Calculated properties

clean (100) surface of TiN, Mo(CO)6 adsorbed on a full inhibitor layer of benzenethiol (bound by PhSH → C6H5S* + ½ H2; 2.8 per nm²), 1.78 nm² cell by transition-state theory on rev-vdW-DF2//r2SCAN+rVV10 (remark: not checked against measurements; its electronic state is in doubt; with estimated vibrations) => log10 of the rate constant of molecular desorption in s⁻¹ (150 °C) 12.7
Ru(0001) (clean surface), bis(ethylcyclopentadienyl)ruthenium adsorbed on a full inhibitor layer of octylphosphonic acid (bound by OctPO3H2 → PC8H18O3* + ½ H2; 5.7 per nm²), 1.57 nm² cell by transition-state theory on optB88-vdW//r2SCAN+rVV10 (remark: not checked against measurements; with estimated vibrations) => log10 of the rate constant of molecular desorption in s⁻¹ (150 °C) 11.8, log10 of the rate constant of molecular desorption in s⁻¹ (250 °C) 13.0